r2SCAN+rVV10 run on CdIn2Sn [#123] finished: density = 7.63 g/cm³, energy above competing phases = 70 meV/atom, cohesive energy = 2.45 eV/atom, states at Fermi level = 0.42 per eV per atom
r2SCAN meta-GGA run on Ba4Ca2LaAgHf8O24 [#6], temperature: 300 finished: lattice thermal conductivity in its best direction at 300 K by the Boltzmann equation in r2SCAN = 1.87 W/(m K), mean lattice thermal conductivity with one isotope of each element at 300 K by the Boltzmann equation in r2SCAN = 1.70 W/(m K), share of the heat-carrying phonons' scattering that is by four-phonon collisions at 300 K by the Boltzmann equation in r2SCAN = 16.1 %, free path beyond which half of the heat is carried at 300 K by the Boltzmann equation in r2SCAN = 3.2 nm, lattice thermal conductivity along a at 300 K by the Boltzmann equation in r2SCAN = 1.83 W/(m K), lattice thermal conductivity along b at 300 K by the Boltzmann equation in r2SCAN = 1.41 W/(m K)
Boltzmann equation in PET-MAD, on a structure that the potential relaxed and DFT didn't run on AgAlSi2As4 [#82], temperature: 300 finished: mean lattice thermal conductivity at 300 K by the Boltzmann equation in a learned potential = 7.40 W/(m K), lattice thermal conductivity in its best direction at 300 K by the Boltzmann equation in a learned potential = 8.15 W/(m K), lattice thermal conductivity in its worst direction at 300 K by the Boltzmann equation in a learned potential = 5.90 W/(m K), ratio of the best direction's lattice thermal conductivity to the worst's at 300 K by the Boltzmann equation in a learned potential = 1.38, mean lattice thermal conductivity with one isotope of each element at 300 K by the Boltzmann equation in a learned potential = 7.45 W/(m K), mean width of the phonons, as a share of their frequency, at 300 K by the Boltzmann equation in a learned potential = 0.86 %
derived from Eliashberg theory (on r2SCAN's linear response, with PBEsol's spin-orbit correction) run on Nb7Bi [#229], spin-orbit: if heavy finished: depairing current density without defects = 11 MA/cm²